DFT results

[Boltzmann equation in PET-OMat, on a structure that the potential relaxed and DFT didn't] spinel nickel germanate, temperature: 600 (remark: without scattering by spins): average κL at 600 K (MLIP, BTE) = 12.94 W/m-K, phonon thermal conductivity in the direction of highest conductivity at 600 K from Boltzmann transport calculations with an ML potential = 12.94 W/m-K, phonon thermal conductivity κph in the direction where it is lowest, from the Boltzmann equation with an ML potential at 600 K = 12.94 W/m-K, ratio of maximum to minimum directional lattice thermal conductivity at 600 K from the Boltzmann transport equation with a machine learning interatomic potential = 1.00, Tr(κL)/3 of the isotope-pure crystal at 600 K from the phonon Boltzmann equation with an ML interatomic potential = 13.11 W/m-K, phonon thermal conductivity along a at 600 K from the BTE with MLIP force constants = 12.94 W/m-K